First-principles data

formula, space group, system, method, remark, result
ThRh2, P63/mmc, -, r2SCAN+SOC, -, density of states within about 0.2 eV of the Fermi energy 0.249 states/eV per atom
TaTiO4, Cmmm, -, r2SCAN+rVV10, -, density of states within about 0.2 eV of the Fermi energy 0.424 states/eV per atom; spin polarization ratio near the Fermi energy 73.32 %; largest atomic spin magnetic moment 0.599 Bohr magnetons
Ge2SiC, "P3m1, trigonal", -, DFT-r2SCAN, doubtful, density of states within about 0.2 eV of the Fermi energy 0.117 states/eV per atom
Mo3ReS8, -, freestanding sheet, DFT-PBE, -, density of states within about 0.2 eV of the Fermi energy 0.412 states/eV per atom
PtCoOSe, "R3m, rhombohedral", +0.8% isotropic strain within the (0001) plane, DFT-PBEsol, doubtful, density of states within about 0.2 eV of the Fermi energy 0.410 states/eV per atom
ZrNbC2, "R-3m, rhombohedral", in the unit cell of VNbC2, RPBE, -, density of states within about 0.2 eV of the Fermi energy 0.269 states/eV per atom; mean Fermi velocity ⟨vF⟩ 6.897 10⁵ m/s
PtIr3GeSi3, "Pm, monoclinic", -, SCAN, -, density of states within about 0.2 eV of the Fermi energy 0.234 states/eV per atom
PbSrCrBiSe6, "F-43m, cubic", in the unit cell of BaSrCrBiSe6, WC, -, density of states within about 0.2 eV of the Fermi energy 0.774 states/eV per atom; spin polarization ratio near the Fermi energy 36.67 %; largest atomic spin magnetic moment 2.652 Bohr magnetons
PbGe2C, "P3m1, trigonal", under an applied pressure of 1.5 GPa, DFT-r2SCAN, -, density of states within about 0.2 eV of the Fermi energy 0.453 states/eV per atom
Ta4C3, "R3m, rhombohedral", -, DFT-PBEsol, -, density of states within about 0.2 eV of the Fermi energy 0.255 states/eV per atom
Cu3AuBr4, I4/mmm, -, revPBE, doubtful, density of states within about 0.2 eV of the Fermi energy 0.227 states/eV per atom
MnFeCoNi, Pmm2, -, DFT-r2SCAN, not the ground state, density of states within about 0.2 eV of the Fermi energy 0.734 states/eV per atom; mean Fermi velocity ⟨vF⟩ 3.360 10⁵ m/s; spin polarization ratio near the Fermi energy -48.68 %; largest atomic spin magnetic moment 3.256 Bohr magnetons
Ga3AlN3As, "Amm2, orthorhombic", -, DFT-PBE, -, density of states within about 0.2 eV of the Fermi energy 0.097 states/eV per atom
PtNi3Ge2Si2, "P4mm, tetragonal", -2% isotropic strain within the (001) plane, rVV10, -, density of states within about 0.2 eV of the Fermi energy 0.324 states/eV per atom
MnCoB2, "Pmn2_1, orthorhombic", -, DFT-PBE, -, density of states within about 0.2 eV of the Fermi energy 0.462 states/eV per atom; spin polarization ratio near the Fermi energy -48.88 %; largest atomic spin magnetic moment 2.131 Bohr magnetons
LiCaMg2, "P4/mmm, tetragonal", +1.2% isotropic strain within the (001) plane, PBE+D3(BJ), -, density of states within about 0.2 eV of the Fermi energy 0.544 states/eV per atom; ΔE vs. the undeformed cell 1.102 meV/atom; mean in-plane stress (negative in compression) 0.581 GPa